Simulation summary

[PBE] Ga2TiO5 in C2/c, neutral Ga vacancy, 32-atom cell: net spin moment of the cell = 2.999 μB, largest spin moment on one atom = 0.481 μB
[PBEsol] Ni4GeSi in Pmn21, neutral Si-on-Ni antisite (site 4 of 4), 24-atom cell (remark: doubtful: the average over energy may be far from the value at the Fermi level itself, and can even change the other way): density of states within about 0.4 eV of the Fermi level = 0.423 states/eV per atom
[PBE] wurtzite cadmium sulfide(101̄0) slab, 7.2 Å thick: ionization potential = 5.89 eV [measured: CdS (P63mc): ionisation energy = 7.21 eV]
[PBEsol] In₃PAsSb in P3m1: elastic constant C44 = 22.15 GPa, Poisson's ratio (Hill average) = 0.302, Vickers hardness (empirical estimate) = 3.715 GPa, longitudinal speed of sound in a polycrystal = 3.994 km/s, transverse speed of sound in a polycrystal = 2.126 km/s, elastic Debye temperature = 229.9 K